First-principles data

crystal	symmetry	system	theory	result
gold scandium hafnium nitride AuSc7Hf16N16	#69	-	r2SCAN meta-GGA	ΔH_f -1.5 eV atom⁻¹
intermetallic Mg3Al2	#213	(110) surface plane	r2SCAN meta-GGA	surface energy γ 0.8 J m⁻²
CaFeO(AsO4)	#19	-	HSE06 hybrid DFT	maximum local magnetic moment 3.86 μB; saturation magnetisation μ_0M_s 0.00 T; energy gain of the FM state over the most stable alternative spin configuration -77 meV per magnetic atom
palladium rhenium selenide Pd15ReSe32	#2	-	HSE06 hybrid DFT	calculated electronic band gap 0.0 eV
cadmium silicon phosphide (CdSiP2)	#115	face: (0 0 1)	r2SCAN+rVV10	contribution of {001} to the surface area of the equilibrium crystal shape (ECS) 2 %
titanium vanadium carbide Ti5VC3	#12	(13-3) surface plane	r2SCAN meta-GGA	WF 4.0 eV
molybdenum sulfide selenide (MoSeS)	#164	-	r2SCAN+D4	atomic volume 19 Å³ per atom
aluminum tin tungsten oxide Al15Sn8WO32	#1	-	r2SCAN meta-GGA	atomic volume 14 Å³ per atom